RPBE gives a Ge dangling bond (backed by three Ge) near the interface of HfO2 on Ge(001) (0.7 Å into the Ge from interface 2, the lower (001) face of Ge against HfO2, total charge 0, reaction: Ge-H + H′2 → Ge-H′ + HH′) (remark: one path at one site in one model; an end point may not be fully relaxed; more than one step, with one saddle converged; the path dips below its start; not checked against measurements) a forward energy barrier of 1.10 eV.
DFT (r2SCAN) gives a Ga atom (bonded to 4 O; 3.06 Å from the defect) at an O vacancy (charge 0; the missing O was bonded to 2 Ga and 1 Zn; nearest metals Ga at 1.4 Å, Ga at 1.7 Å, Zn at 2.3 Å, Ga at 3.1 Å and Ga at 3.1 Å) in Ga-Zn-O in the amorphous phase (Ga:Zn at. ratio 2:1) (remark: not checked against measurements; a learned potential made the glass; with the core hole its sign may differ) an initial-state Ga 1s core-level binding energy shift relative to the Ga average in the defect-free film of 0.20 eV and an initial-state chemical shift of the Ga 1s XPS binding energy from the same atom's defect-free value of 0.12 eV.
optB88-vdW//rev-vdW-DF2 predicts that the Al(CH₃) adsorbate on the IrAl(110) slab with mixed Al–Ir termination and a pre-existing Al adlayer of 9.8 atoms/nm² (cell cross-section 1.02 nm^2) (remark: the same calculation in rev-vdW-DF2 missed its lab check on clean surfaces; an adsorbed state may be short-lived; the search may have missed a lower arrangement of the layer) has a formation energy with Al(s), CH₄(g) and H₂(g) as reference states of -0.38 eV and an E_ads − E_ads(clean surface), positive if weaker of 0.98 eV.
DFT (PBEsol) predicts that N diffusion along the [12̄10] symmetric tilt boundary with a (101̄1) boundary plane in hcp Ti (remark: the same calculation in r2SCAN missed its lab check) has an E_a along [12̄10], with any defect formation energy included of 2.06 eV, an E_a along [101̄2̄], with any defect formation energy included of 2.36 eV, an activation energy in the easiest direction minus the bulk value of -0.32 eV and a difference between grain-boundary and bulk activation energies plus segregation energy (lowest-barrier direction) of -0.36 eV.
HISS predicts that Au on Si's site next to interstitial C in diamond cubic Si (Fd-3m) (net spin 0 μB at charge -1 and 1 μB at charge -2) (remark: the same atoms are lower as another defect; the spin is unsure; may be a broken-symmetry spin state; such values missed their lab check) has an emission linewidth at 0 K for hole capture by the -2 charge state of 0.12 eV.
RPBE ΔSCF on r²SCAN+rVV10 geometries gives a surface Ta atom (bonded to H and 10 Ta, and to 2 C of the adsorbate; 0.1 Å above the adsorbate-free surface's top heavy atom) beside reacted ZnEt2 (split into C2H5Zn (on Ta) and C2H5 (on Ta)) on pristine Ta(110) (adsorbed at a surface density of 0.81 × 10¹⁴ per cm²) (remark: its lab check passed, but had no case like this; other products may be lower) a binding energy of the Ta 4f7/2 photoemission line (zero at the Fermi level, calibrated using one measured line) of 22.09 eV and a binding energy offset of the tantalum 4f7/2 photoemission peak from the substrate's own peak of 0.53 eV.
optB88-vdW//rev-vdW-DF2 gives the reaction N2H4* + F* → NH2NH* + HF* on Rh(111) precovered with 9.9 F per nm² (1.01 nm² cell) (remark: not checked against measurements; an adsorbed state may be short-lived) an energy of reaction with all species adsorbed separately of -0.08 eV.
ωB97M-V on a saddle from the learned potential OrbMol-v2 gives the gas-phase ligand exchange Mo(CH2CHCH2)Cp(CO)2 + Al(CH3)3 → Mo(CH3)Cp(CO)2 + Al(CH2CHCH2)(CH3)2 (remark: not checked against measurements; DFT didn't confirm this saddle) a TS electronic energy relative to the isolated reactants (singlet surface, step 1 of 2) of 114.9 kJ/mol.
DFT (PBEsol) gives cubic palladium (Fm3̄m) (tensile axis ∥ [100], all other σ_ij = 0) (remark: past the first instability in r2SCAN) a tensile Cauchy stress σ at a strain of 37.5% of 28.4 GPa, a tensile Cauchy stress σ at a strain of 40% of 28.3 GPa, a tensile Cauchy stress σ at a strain of 42.5% of 28.0 GPa and a tensile Cauchy stress σ at a strain of 45% of 27.6 GPa.
rev-vdW-DF2//r²SCAN+rVV10 gives the reaction Ti(NMe2)3* + F* + HNMe2(g) → Ti(NMe2)4* + HF(g) at a top Ti atom (originally bonded to 4 O and 2 F) on fluorinated anatase TiO₂(101), with 10.3 F per nm² (1.16 nm^2 surface supercell) (remark: not checked against measurements; a state may be metastable) a reaction energy ΔE for taking up the ligand of 1.95 eV.
LAK on r²SCAN geometries predicts that a Ga atom (bonded to 4 O; 2.87 Å from the defect) at an O vacancy holding one H (charge +1; as H on metal; the missing O was bonded to 1 Ga and 3 Zn; nearest metals Zn at 1.7 Å, Zn at 2.1 Å, Ga at 2.7 Å, Zn at 2.7 Å and Ga at 3.5 Å) in a-In–Ga–Zn–O with cation ratio In:Ga:Zn = 1:3:6 (remark: such values missed their lab check; a learned potential made the glass) has a nuclear quadrupole coupling constant C_Q of ⁷¹Ga of 12.9 MHz.
RPBE//r²SCAN+rVV10 gives the etch step (*O)SiCl3 + HCl(g) → *OH + SiCl4(g) (HCl breaking the last Si-O back bond; once the site has reacted with 2 HCl) on α-cristobalite SiO₂(101) at a single-silanol coverage of 4.9 groups/nm² (supercell cross-section 1.63 nm²) (remark: not checked against measurements) an adsorption energy E_ads before reaction (negative = exothermic) of -0.14 eV, an energy of reaction for infinitely separated reactants and products of -0.25 eV, a reaction energy from separated reactants to adsorbed products of 0.03 eV and a desorption energy E_des of the volatile product of -0.28 eV.
PBEsol on HSE06 geometries predicts that the (Hᵢ + Y(Zr)) complex in monoclinic zirconium oxide (P2₁/c) (charge -1, spin 1/2, about C1 symmetry, nucleus: Zr with 7 O at 2.08 to 2.26 Å, 3.24 Å from the atom with the most spin) (remark: this charge is never the stable one) has an atomic spin population (Voronoi partitioning) of 0.141 electrons.
r²SCAN ΔSCF on r²SCAN+rVV10 geometries predicts that a B atom (in B2H5; bonded to 4 H and B) of the adsorbed product of the step B2H6 → H* + B2H5* (B2H6 dissociates at its B-H bond) on bare Cu(111) (coverage 1.14 per nm²) (remark: its lab check passed, but had no case like this; the product may have lower forms) has a binding energy of the B 1s photoemission line (zero at the Fermi level, calibrated using one measured line) of 188.83 eV.
LAK on r²SCAN geometries predicts that an O atom (bonded to 2 In and 1 Zn; 3.79 Å from the defect) at interstitial H (charge +1; as a hydroxyl; nearest metals In at 2.6 Å, Ga at 2.7 Å, In at 2.7 Å, In at 3.3 Å and In at 3.4 Å) in a-In–Ga–Zn–O with cation ratio In:Ga:Zn = 10:1:1 (remark: such values missed their lab check; a learned potential made the glass; includes a lasting rearrangement of the glass) has a ¹⁷O C_Q of 4.29 MHz.
B3LYP-D4/C-PCM predicts that the second intermediate in the aqueous cleavage of the Si-N bond of Si(NHSiH3)(OH)2-NHSiH3 (a cluster model of silicon nitride) by HF2⁻ with NH4⁺ (3 further explicit waters, etchant at 1 mol/L, its parts already together, associative path; at this point: adduct) has a Si-N bond distance (bond to the leaving group) of 2.015 angstrom, a new Si–F bond length of 1.713 angstrom and an angle of the new bond relative to the bond to the leaving group of 176 °.